Hf2Li (I4/mmm) was studied in GGA-PBEsol, where its elastic stiffness constant C13 equals 41.04 GPa, its elastic stiffness constant C33 equals 35.97 GPa, its elastic stiffness constant C44 equals 44.01 GPa, its polycrystalline Poisson's ratio ν (Hill average) equals 0.235, its longitudinal wave velocity of the polycrystalline aggregate equals 2.979 km/s and its polycrystalline shear wave velocity equals 1.752 km/s.
Within GGA-PBE, Hf3Ru2CoAs3 (Amm2) (+1.5% biaxial strain in the (001) plane) is found to have a volume of 16.2 A^3/atom.
Within optB88-vdW, HfO₂ (hafnium oxide) (P2₁/c) (at the lattice parameters of TiO₂) (remark: doubtful) is found to have a hole effective mass m_h* harmonically averaged over directions of 1.028 mₑ.
Within rev-vdW-DF2, CdI2-type manganese(II) iodide (external pressure of 4 GPa) (remark: not the ground state) is found to have a lattice constant a of 3.961 Å, a unit-cell edge length c of 6.356 Å, a volumetric mass density of 5.937 g cm⁻³, a ⟨d_NN⟩ of 2.825 Å, a smallest first-neighbour distance of iodine of 2.825 Å and a longest I–neighbour distance in the first coordination sphere of 2.825 Å. Experimentally, MnI2 (CdI2 type, P-3m1) at ambient pressure has a = 4.16, c = 6.82 Å. Experimentally, MnI2 (P-3m1) at ambient pressure has a density of 5 g/cm³.
Within GGA-PBEsol, N₂NbTi (P6̄m2) (external pressure of 4 GPa) is found to have a volume of 9.8 A^3/atom.
Within GGA-PBE, Hg₄SSe₃ (Pm) (remark: doubtful) is found to have a Hill shear modulus of 13.28 GPa, an E_Hill of 36.22 GPa, a polycrystalline Poisson's ratio ν (Hill average) of 0.364, a longitudinal wave velocity of the polycrystalline aggregate of 2.888 km/s, a polycrystalline shear wave velocity of 1.337 km/s and an elastic-constant Debye temperature T_D of 144.4 K.
Within GGA-PBE, O₆PbSrTi₂ (P4/mmm) (ε_biax = +2% in the (001) plane, all other strains zero) is found to have a computed energy band gap of 1.80 eV. In experiments on Pb0.5Sr0.5TiO3 (alloy), the optical gap is 3.55 eV (film).
CuO₂Zn (Pmc2₁) was studied in rSCAN (remark: doubtful: it includes the strain energy of another functional's geometry), where its E_f equals -1.06 eV atom⁻¹.